MnFe6Co (I4/mmm)
functional: revPBE
remark: doubtful: it includes the strain energy of another functional's geometry
E_rel (reference: P4/mmm ordering, 0% unlike pairs): 9.540 meV per atom